tantalum niobium vanadium carbide (TaNb3V2C3) (Cm), +6.75% shear, axes [001] and [010]; MACE-MPA-0 (machine-learned potential); strain-induced change in total energy 10.72 meV per atom; shear stress 3.886 GPa
Ni4SiGe3 (Pm), +2% biaxial strain in the (001) plane; PET-OMAD-S (machine-learned potential); strain-induced change in total energy 6.799 meV per atom; mean biaxial stress (tension positive) 4.111 GPa
GaIn2SeTe2 (P3m1), (0001)-plane biaxial strain: -1.5%; PET-OMAD-S (machine-learned potential); strain-induced change in total energy 2.506 meV per atom; mean biaxial stress (tension positive) -1.050 GPa
ordered Bi2S1.5Te1.5 (R3m), (001)-plane biaxial strain: +4.5%; PBE+D3(BJ); strain-induced change in total energy 26.91 meV per atom; mean biaxial stress (tension positive) 3.154 GPa
α-LiFeO2-type InLiO2, (001)-plane biaxial strain: +3.6%, cell clamped out of plane; PBEsol; strain-induced change in total energy 24.42 meV per atom; mean biaxial stress (tension positive) 9.376 GPa
barium hafnium ruthenium oxide (Ba2HfRuO6) (P4/mmm), (001)-plane biaxial strain: +1.6%; PBEsol (remark: not the ground state; doubtful); strain-induced change in total energy 7.560 meV per atom
indium gallium aluminum phosphide (InGa2AlP4) (P-4m2), under uniaxial strain of +4.5% in the [001] direction, other dimensions fixed; GFN1-xTB (tight binding); strain-induced change in total energy 14.39 meV per atom; σ (uniaxial, tension positive) 4.378 GPa
AlCu (P-6m2), +1% uniaxial strain along [1-100]; MACE-MPA-0 (machine-learned potential); strain-induced change in total energy 0.502 meV per atom; σ (uniaxial, tension positive) 1.189 GPa
Fe-Co compound FeCo7 (P-6m2), (0001)-plane biaxial strain: +1.6%; PBEsol (remark: doubtful); strain-induced change in total energy 8.095 meV per atom
10H-SZn (P63mc), (10-10)-plane biaxial strain: +1.6%; Stillinger-Weber (force field); strain-induced change in total energy 2.882 meV per atom; mean biaxial stress (tension positive) 1.437 GPa
MoSe3TeW (P3m1), -0.75% uniaxial strain parallel to [1-100]; PET-OMat-S+D3(BJ) (machine-learned potential); strain-induced change in total energy 0.588 meV per atom; σ (uniaxial, tension positive) -1.184 GPa
beta-B4LaO12Sc3, under uniaxial strain of -3% in the [1-100] direction, other dimensions fixed; PET-OMat-S (machine-learned potential); strain-induced change in total energy 8.849 meV per atom; σ (uniaxial, tension positive) -8.442 GPa
rutile O2Ti (P42/mnm), (110)-plane biaxial strain: +1.5%; vdW-DF2; strain-induced change in total energy 7.954 meV per atom; mean biaxial stress (tension positive) 7.332 GPa
MgBi2TiO6 (R-3), -3% biaxial strain in the (0001) plane; vdW-DF; strain-induced change in total energy 19.80 meV per atom; mean biaxial stress (tension positive) -8.542 GPa
As2GaIn3P2 (Cm), (001)-plane biaxial strain: +2%, cell clamped out of plane; PBE; strain-induced change in total energy 8.119 meV per atom; mean biaxial stress (tension positive) 2.385 GPa
Cd2Hg2STe3 (Pm), (100)-plane biaxial strain: -2.4%; PW91; strain-induced change in total energy 4.557 meV per atom; mean biaxial stress (tension positive) -0.939 GPa
tantalum niobium nitride (Ta5NbN6) (Cm), -2% uniaxial strain parallel to [010]; PBE; strain-induced change in total energy 8.715 meV per atom; σ (uniaxial, tension positive) -11.90 GPa
Mg2Zn3S4Se (R3m), +3% biaxial strain in the (0001) plane; PET-MAD-S 1.6 (machine-learned potential); strain-induced change in total energy 14.09 meV per atom; mean biaxial stress (tension positive) 3.375 GPa
PtPb4 (P4/nbm), -0.75% biaxial strain in the (100) plane; EAM (force field); strain-induced change in total energy 0.281 meV per atom; mean biaxial stress (tension positive) -0.204 GPa
ordered W0.75Mo0.25O3 (I4mm), under uniaxial strain of -2.4% in the [110] direction, other dimensions fixed; r2SCAN (remark: doubtful: two programs disagree under PBEsol); strain-induced change in total energy 9.299 meV per atom
platinum silicide (Pt2Si) (P-62m), under uniaxial strain of +3% in the [1-100] direction, other dimensions fixed; MACE-MPA-0 (machine-learned potential); strain-induced change in total energy 7.211 meV per atom; σ (uniaxial, tension positive) 6.853 GPa
β-ClCs, (001)-plane biaxial strain: -1%; PET-OMAD-S (machine-learned potential); strain-induced change in total energy 0.999 meV per atom; mean biaxial stress (tension positive) -0.407 GPa
Mg2CdZnO4 (P4/mmm), -1.5% biaxial strain in the (100) plane, other dimensions held; PW91; strain-induced change in total energy 5.078 meV per atom; mean biaxial stress (tension positive) -5.219 GPa
ordered Ga0.75Al0.25N (Cm), (001)-plane biaxial strain: +3%; PET-OMat-S+D3(BJ) (machine-learned potential); strain-induced change in total energy 20.05 meV per atom; mean biaxial stress (tension positive) 9.198 GPa
Mg3S2Se2Zn (I4/mmm), +0.75% uniaxial strain parallel to [100]; PBE; strain-induced change in total energy 0.317 meV per atom; σ (uniaxial, tension positive) 0.758 GPa
HgZn2SeTe2 (P3m1), -2.4% biaxial strain in the (0001) plane; PBE+D3; strain-induced change in total energy 9.112 meV per atom; mean biaxial stress (tension positive) -2.166 GPa
La-Ag-Tl-Cd compound La2Ag4TlCd (P4/mmm), +1.8% shear, axes [001] and [110]; PET-MAD-S 1.6 (machine-learned potential); strain-induced change in total energy 0.350 meV per atom; shear stress 0.231 GPa
ordered MoS1.5Se0.5 (P21/m), (001)-plane biaxial strain: -1.2%; LDA; strain-induced change in total energy 4.642 meV per atom; mean biaxial stress (tension positive) -3.568 GPa
ClCu3S3Te (R3m), (11-20)-plane biaxial strain: -0.5%; PBE; strain-induced change in total energy 0.312 meV per atom; mean biaxial stress (tension positive) -0.488 GPa
MgCoGeO4 (Imma), +1% biaxial strain in the (010) plane; MACE-MPA-0 (machine-learned potential); strain-induced change in total energy 1.848 meV per atom; mean biaxial stress (tension positive) 2.765 GPa
hafnium nitride (Hf4N3) (I4/mmm), -1.5% uniaxial strain parallel to [001]; PET-OMat-S (machine-learned potential); strain-induced change in total energy 3.425 meV per atom; σ (uniaxial, tension positive) -5.539 GPa
yttrium scandium indium nitride (Y2ScInN4) (C2/m), +2.4% uniaxial strain parallel to [001]; LDA; strain-induced change in total energy 6.195 meV per atom; σ (uniaxial, tension positive) 6.372 GPa